Relaxed structures from a DFT study of these cases:
- the reaction Al* + F* + CH3COOH(g) → Al(CH3COO)* + HF(g) at a top Al atom (originally bonded to 3 F and 3 O) on fluorinated α-Al2O3(0001), with 10.2 F per nm²
- the reaction Al(CH3COO)* + 2 F* → Al vacancy + AlF2(CH3COO)(g) at a top Al atom (originally bonded to 3 F and 3 O) on fluorinated α-Al2O3(0001), with 10.2 F per nm²
- the reaction Al* + 3 F* → Al vacancy + AlF3(g) at a top Al atom (originally bonded to 3 F and 3 O) on fluorinated α-Al2O3(0001), with 10.2 F per nm²
- the reaction Al* + 3 F* + CH3COOH(g) → Al vacancy + AlF2(CH3COO)(g) + HF(g) at a top Al atom (originally bonded to 3 F and 3 O) on fluorinated α-Al2O3(0001), with 10.2 F per nm²
- a top Al atom (originally bonded to 3 F and 3 O) carrying 1 CH3COO (the surface has 1 F fewer) on fluorinated α-Al2O3(0001), with 10.2 F per nm²

They can include metastable forms and reference structures, such as a clean host or a free molecule. Learned potentials proposed many of the starting structures, and made any amorphous part.

A slab (Al56C2F27H3O72), relaxed in r2SCAN+rVV10 with the first 42 atoms held:
160
Lattice="12.5758 0 0 -6.2879 10.891 0 0 0 30" pbc="T T F"
F 8.126 1.446 6.001
F 3.639 3.002 6.001
F -0.848 4.56 6
F 7.23 6.113 6.001
F 2.74 7.672 6
F -1.755 9.225 6
F 6.331 10.783 6
Al 0.031 0.167 7.603
Al 8.114 1.724 7.604
Al 3.624 3.28 7.603
Al -0.867 4.836 7.604
Al 7.217 6.391 7.604
Al 2.726 7.947 7.604
Al -1.766 9.503 7.603
F 8.436 0.029 8.319
F 3.944 1.584 8.319
F -0.547 3.14 8.318
F 7.538 4.697 8.318
F 3.046 6.253 8.318
F -1.445 7.808 8.318
F 6.639 9.364 8.318
O 11.106 0.622 8.385
O 1.325 1.072 8.357
O 6.614 2.178 8.385
O 9.409 2.628 8.357
O 2.123 3.734 8.385
O 4.918 4.184 8.357
O -2.368 5.29 8.385
O 0.427 5.74 8.357
O 5.716 6.846 8.385
O -4.065 7.295 8.357
O 1.225 8.402 8.385
O 4.02 8.852 8.357
O -3.267 9.957 8.384
O -0.472 10.407 8.357
Al 5.508 1.033 9.221
Al 1.017 2.589 9.221
Al 9.102 4.145 9.221
Al 4.61 5.701 9.221
Al 0.118 7.257 9.221
Al -4.372 8.813 9.221
Al 3.712 10.369 9.221
Al 2.673 0.477 9.539
Al 10.749 2.034 9.536
Al 6.251 3.584 9.545
Al -2.726 6.692 9.54
Al 5.358 8.245 9.537
Al 0.867 9.806 9.539
Al 1.763 5.133 9.553
O 4.301 0.104 10.471
O 6.816 0.519 10.49
O 9.615 0.903 10.469
O -0.203 1.672 10.465
O 2.324 2.083 10.49
O 5.125 2.452 10.474
O 7.878 3.229 10.454
O 10.414 3.644 10.486
O 0.621 4.011 10.487
O 3.383 4.779 10.466
O 5.913 5.199 10.473
O 8.715 5.573 10.473
O -1.108 6.337 10.473
O 1.419 6.751 10.489
O 4.219 7.125 10.467
O 6.987 7.892 10.46
O -3.062 8.306 10.482
O -0.265 8.683 10.477
O 2.496 9.439 10.465
O 5.019 9.861 10.483
O -4.75 10.241 10.465
Al 0.028 0.017 11.267
Al 8.087 1.577 11.286
Al 3.611 3.124 11.323
Al -0.895 4.688 11.323
Al 7.185 6.23 11.299
Al 2.711 7.774 11.298
Al -1.778 9.344 11.286
Al 5.392 1.045 11.843
Al 0.897 2.609 11.837
Al 8.942 4.184 11.816
Al 4.465 5.691 11.827
Al -0.009 7.238 11.826
Al -4.486 8.795 11.806
Al 3.587 10.352 11.791
O 8.385 0.14 12.636
O 11.191 0.502 12.606
O 3.876 1.672 12.643
O 9.179 2.533 12.595
O 4.698 4.057 12.624
O 7.429 4.809 12.639
O 0.199 5.595 12.643
O 5.767 6.739 12.616
O 8.305 7.158 12.629
O 1.281 8.297 12.634
O 3.799 8.709 12.647
O 6.58 9.469 12.62
O -3.191 9.845 12.613
O 1.082 0.957 12.657
O 6.699 2.045 12.652
O -0.634 3.212 12.703
O 2.189 3.602 12.658
O -2.305 5.134 12.677
O 2.956 6.357 12.666
O -1.514 7.909 12.665
O -0.673 10.279 12.705
Al 10.724 2.086 13.419
Al 2.716 0.551 13.516
Al 5.448 8.318 13.546
Al 0.967 9.897 13.524
Al -2.671 6.771 13.623
Al 6.284 3.671 13.65
Al 1.804 5.194 13.658
Al 8.047 1.626 13.9
Al 3.544 3.114 13.939
Al 7.107 6.237 13.889
Al 2.599 7.771 13.893
Al -1.875 9.31 13.878
Al 6.209 10.836 13.856
Al -0.963 4.648 13.96
F 7.014 0.398 14.705
O 9.658 1.124 14.702
F 5.1 2.735 14.719
F 8.693 5.694 14.682
O 6.797 7.779 14.728
O -3.013 8.24 14.745
O 5.08 9.711 14.686
F -2.243 10.799 14.715
O 2.507 1.925 14.758
O 7.688 3.13 14.758
F 0.58 4.263 14.772
O 3.191 4.65 14.778
O 5.993 5.15 14.758
O -1.317 6.197 14.786
O 1.485 6.685 14.753
F 4.158 7.246 14.817
F -0.333 8.83 14.838
O 2.283 9.315 14.784
O 10.518 3.477 14.928
O -4.838 10.53 14.882
O -0.415 1.419 15.004
Al 3.592 10.328 15.288
Al 4.481 5.547 15.517
Al -0.022 7.108 15.514
Al -4.537 8.787 15.461
Al 1.245 1.277 15.682
Al 8.866 3.98 15.735
Al 10.727 1.945 16.096
F 10.394 0.195 16.802
F 9.255 2.562 16.843
F 8.665 5.002 17.018
F 4.398 5.795 17.136
F 0.01 7.308 17.14
F -4.587 9.011 17.097
O 1.206 1.702 17.385
O -0.854 2.544 17.511
C 0.303 2.397 17.978
H 1.329 3.906 18.992
C 0.676 3.064 19.245
H -0.203 3.433 19.763
H 1.261 2.384 19.863

A slab (Al56C2F27H3O72), relaxed in r2SCAN+rVV10 with the first 42 atoms held:
160
Lattice="12.5758 0 0 -6.2879 10.891 0 0 0 30" pbc="T T F"
F 8.126 1.446 6.001
F 3.639 3.002 6.001
F -0.848 4.56 6
F 7.23 6.113 6.001
F 2.74 7.672 6
F -1.755 9.225 6
F 6.331 10.783 6
Al 0.031 0.167 7.603
Al 8.114 1.724 7.604
Al 3.624 3.28 7.603
Al -0.867 4.836 7.604
Al 7.217 6.391 7.604
Al 2.726 7.947 7.604
Al -1.766 9.503 7.603
F 8.436 0.029 8.319
F 3.944 1.584 8.319
F -0.547 3.14 8.318
F 7.538 4.697 8.318
F 3.046 6.253 8.318
F -1.445 7.808 8.318
F 6.639 9.364 8.318
O 11.106 0.622 8.385
O 1.325 1.072 8.357
O 6.614 2.178 8.385
O 9.409 2.628 8.357
O 2.123 3.734 8.385
O 4.918 4.184 8.357
O -2.368 5.29 8.385
O 0.427 5.74 8.357
O 5.716 6.846 8.385
O -4.065 7.295 8.357
O 1.225 8.402 8.385
O 4.02 8.852 8.357
O -3.267 9.957 8.384
O -0.472 10.407 8.357
Al 5.508 1.033 9.221
Al 1.017 2.589 9.221
Al 9.102 4.145 9.221
Al 4.61 5.701 9.221
Al 0.118 7.257 9.221
Al -4.372 8.813 9.221
Al 3.712 10.369 9.221
Al 2.669 0.472 9.545
Al 10.749 2.028 9.538
Al 6.251 3.583 9.544
Al 1.764 5.134 9.547
Al -2.728 6.695 9.54
Al 5.364 8.251 9.536
Al 0.865 9.806 9.541
O 4.302 0.108 10.469
O 6.816 0.517 10.486
O 9.614 0.904 10.471
O -0.206 1.672 10.473
O 2.321 2.086 10.487
O 5.123 2.453 10.474
O 7.876 3.227 10.456
O 10.413 3.64 10.489
O 0.617 4.012 10.486
O 3.384 4.779 10.462
O 5.915 5.202 10.474
O 8.717 5.569 10.471
O -1.102 6.329 10.479
O 1.419 6.747 10.496
O 4.222 7.128 10.461
O 6.991 7.894 10.452
O -3.056 8.303 10.477
O -0.266 8.679 10.478
O 2.496 9.441 10.466
O 5.015 9.866 10.484
O -4.751 10.246 10.469
Al 0.025 0.01 11.308
Al 8.08 1.57 11.286
Al 3.609 3.117 11.308
Al -0.899 4.682 11.313
Al 7.194 6.243 11.298
Al 2.718 7.785 11.289
Al -1.784 9.345 11.291
Al 0.892 2.597 11.818
Al 8.932 4.177 11.815
Al 4.492 5.696 11.806
Al -0.009 7.237 11.826
Al -4.481 8.812 11.817
Al 3.599 10.358 11.797
Al 5.368 1.038 11.857
O 8.385 0.137 12.637
O 11.196 0.496 12.627
O 6.689 2.043 12.647
O 9.178 2.53 12.602
O 2.171 3.617 12.644
O 4.692 4.057 12.611
O 7.425 4.813 12.635
O 2.981 6.371 12.641
O 5.77 6.749 12.607
O 8.308 7.16 12.624
O 1.288 8.287 12.634
O 6.57 9.48 12.595
O -3.165 9.841 12.6
O 1.074 0.986 12.674
O 3.852 1.665 12.664
O -0.64 3.215 12.729
O -2.314 5.138 12.671
O 0.206 5.568 12.669
O -1.5 7.897 12.669
O 3.802 8.714 12.657
O -0.664 10.272 12.701
Al 10.722 2.056 13.432
Al 5.473 8.351 13.54
Al 0.966 9.894 13.519
Al 2.661 0.515 13.641
Al 6.284 3.676 13.64
Al 1.864 5.233 13.55
Al -2.676 6.785 13.625
Al 8.033 1.626 13.898
Al 3.571 3.101 13.898
Al -1.031 4.64 13.94
Al 7.095 6.247 13.888
Al 2.608 7.775 13.893
Al -1.879 9.319 13.877
Al 6.289 10.861 13.946
F 7.011 0.392 14.704
O 9.635 1.116 14.708
F 5.1 2.742 14.717
O 7.67 3.136 14.744
O 3.164 4.639 14.746
O 5.974 5.151 14.745
F 8.683 5.693 14.682
O 1.479 6.642 14.72
O 6.792 7.778 14.717
O -2.984 8.221 14.744
O 5.094 9.736 14.7
O -4.764 10.435 14.749
F -2.205 10.816 14.722
O 2.474 1.986 14.758
O -1.302 6.168 14.791
F 4.135 7.237 14.831
F -0.319 8.819 14.833
O 2.274 9.301 14.79
F 0.541 4.077 14.894
O -0.457 1.526 14.99
O 10.475 3.495 14.959
Al 3.588 10.313 15.282
Al -4.525 8.81 15.442
Al 1.008 2.42 15.463
Al 4.461 5.536 15.505
Al -0.016 7.111 15.493
Al 8.821 4.003 15.736
Al 10.617 1.927 16.126
F 10.338 0.186 16.806
F 9.135 2.551 16.828
F 8.659 5.015 17.031
F 4.355 5.741 17.128
F 0.046 7.271 17.123
F -4.562 8.878 17.09
O 1.118 2.684 17.204
O -1.048 2.466 17.612
C 0.121 2.716 18.003
C 0.373 3.086 19.413
H 0.655 4.142 19.433
H 1.227 2.524 19.789
H -0.511 2.93 20.021
